Computed values

* ZrIrSi [Pnma]: DFT (r2SCAN) colour CIELAB (L*) 75, colour CIELAB (a*) 2, colour CIELAB (b*) 3, colour CIELAB (C*) 4
* La2Rh3PdSb4 [P-4m2]: DFT (r2SCAN) quadrupole coupling size (Pd) 6.33 MHz, highest NQR line (Pd) 1.90 MHz
* NdHoH2Cl4 [P-6m2]: r²SCAN+rVV10 shifted to the HSE06 gap refractive index at 589 nm (across c) 2.05, refractive index at 589 nm (along c) 1.90
* Pt8Zn2Ga [C2/m]: DFT (r2SCAN) plasma frequency 3.47 eV, rms Fermi velocity 3.05 ×10⁵ m/s, resistivity times mean free path 15.6 ×10⁻¹⁶ Ω m², lowest plasma frequency 3.35 eV, highest plasma frequency 3.60 eV, resistivity times mean free path along best axis 13.2 ×10⁻¹⁶ Ω m²
* Ni3PtZn4 [Pmmm]: DFT (r2SCAN) reflectance (450 nm) 48 %, reflectance (550 nm) 57 %, reflectance (633 nm) 61 %, reflectance (650 nm) 61 %
* orthorhombic BaCaMgSb2 [Cmc21]: r²SCAN+rVV10 nearest neighbours (Mg–Sb) 2.83 Å, nearest neighbours (Ca–Sb) 3.18 Å, nearest neighbours (Ba–Sb) 3.52 Å
* tetragonal CoNi2Rh [I4/mmm]: DFT (r2SCAN) electrons per atom (filled shells, Co 3d) 7.6, band centre from the Fermi level (filled shells, Co 3d) -2.98 eV, electrons per atom (filled shells, Ni 3d) 8.8, band centre from the Fermi level (filled shells, Ni 3d) -2.35 eV, electrons per atom (filled shells, Rh 4d) 8.4, band centre from the Fermi level (filled shells, Rh 4d) -3.30 eV
* Sr2Au6Al [Fm-3m]: DFT (r2SCAN) field gradient Vzz (Sr) 0.00 ×10²¹ V/m², field gradient Vzz (Al) 0.00 ×10²¹ V/m²
* orthorhombic LaIn [Cmcm]: DFT (r2SCAN) electrons per atom (filled shells, La 5d) 1.9, band centre from the Fermi level (filled shells, La 5d) -1.40 eV, electrons per atom (filled shells, La 4f) 0.1, band centre from the Fermi level (filled shells, La 4f) -0.89 eV, electrons per atom (filled shells, In 5s) 1.1, band centre from the Fermi level (filled shells, In 5s) -5.31 eV
* cubic Cs2KRuCl6 [Fm-3m]: hybrid DFT (HSE06) calculated least direct gap 2.19 eV
* rhombohedral BaBi2O4 [R-3m]: hybrid DFT (HSE06) calculated band gap 3.16 eV
* V4RuRh4 [I4/mmm]: DFT (r2SCAN) shear modulus 57.0 GPa, Young's modulus 158 GPa, Poisson ratio 0.39, density 9.71 g/cm³, hydrostatic bulk modulus 230 GPa, universal anisotropy index 11
* orthorhombic LaNiN3 [Cmmm]: DFT (r2SCAN) absorption of a small sphere in water (400 to 700 nm) 20 μm²/μm³, absorption of a small sphere in water (700 to 1350 nm) 8.3 μm²/μm³
* trigonal Cs3RbAu2H6 [P-3m1]: r²SCAN+rVV10 mean electron effective mass 1.30 m_e
* monoclinic PdBiSb [P21/m]: r²SCAN+rVV10 reflectance (450 nm) 62 %, reflectance (550 nm) 63 %, reflectance (633 nm) 63 %, reflectance (650 nm) 63 %
* monoclinic Sc5Zn [C2/m]: DFT (r2SCAN) plasma frequency 1.82 eV, rms Fermi velocity 1.75 ×10⁵ m/s, resistivity times mean free path 28.6 ×10⁻¹⁶ Ω m², lowest plasma frequency 1.09 eV, highest plasma frequency 2.34 eV, resistivity times mean free path along best axis 18.5 ×10⁻¹⁶ Ω m²
* monoclinic AcSbS3 [P21/m]: r²SCAN+rVV10 calculated least direct gap with spin-orbit coupling 2.22 eV
* monoclinic CdZnS2 [Cm]: DFT (r2SCAN) electron mass (at 20° from c) 0.18 m_e, electron mass (across that direction) 0.19 m_e
* tetragonal Ba2CrO3Cl [P4/nmm]: r²SCAN+U mean electron effective mass 0.76 m_e
* hexagonal Sc2SbP [P63/mmc]: DFT (r2SCAN) electrons per atom (filled shells, P 3p) 4.1, band centre from the Fermi level (filled shells, P 3p) -3.04 eV
* tetragonal ScAgAu [I4mm]: DFT (r2SCAN) states at Fermi level with spin-orbit coupling 0.35 per eV per atom
* rhombohedral Ag2SnGeBr6 [R3]: r²SCAN+rVV10 volume 30.3 Å³/atom
* monoclinic SrN2Br2 [C2/m]: r²SCAN+rVV10 hole density of states mass 12 m_e, effective density of valence states at 300 K 1e+21 per cm³, distance to the next valence band 0.07 eV
* C19H17BrO2 [P21]: r²SCAN+rVV10 shifted to the HSE06 gap refractive index at 589 nm (at 13° from a) 1.79, refractive index at 589 nm (at 19° from c) 1.86, refractive index at 589 nm (along b) 1.89